| compound | symmetry | case | theory | maximum local spin moment [μ_B] | strain energy Es [meV per atom] | uniaxial tensile stress (negative in compression) [GPa] |
|---|---|---|---|---|---|---|
| V2MoSe6 | #187 | +2% uniaxial strain parallel to [11-20] | rev-vdW-DF2 | 0.841 | 3.298 | 2.542 |